AgCuAsO4 (I-4, tetragonal), +3% shear strain between [100] and [001]; hybrid DFT (HSE06) (remark: without LO-TO splitting); highest-frequency Γ mode without LO–TO splitting 836 1/cm
Pt4S7Te (R3m, rhombohedral); DFT (PBEsol); lowest optical-branch frequency at the BZ center (negative for an imaginary mode) 78.84 1/cm